crystal & system & functional & remark & result \\
\hline
hydroxylated (101) face of α-cristobalite SiO$_{2}$ with 4.9 OH nm⁻² present as single silanols & band of the O-H stretch of hydrogen-bonded OH bonded to Si (one mode per cell) at the reacting site after the step O-H* + HfCp(NMe2)3 → O-Hf(NMe2)3* + CpH, cell area 1.6 nm² & r²SCAN+rVV10 & not checked against measurements; the product may have lower forms & infrared intensity (per cell, field normal to the surface) 670 km/mol \\
F/a-HfO$_{2}$ at 6.7 F atoms nm⁻² & C atom (bonded to 3 H and Ga; C-Ga 1.94 Å) of intact adsorbed GaMe3, 0.84 nm⁻² coverage & HSE06 ΔSCF on r²SCAN+rVV10 geometries & not checked against measurements; one small patch, and a learned potential made the glass; the surface is metastable, as it has a lower form & core-level C 1s binding-energy shift (relative to C bonded to 3 H and Ga in gaseous GaMe3) -0.81 eV \\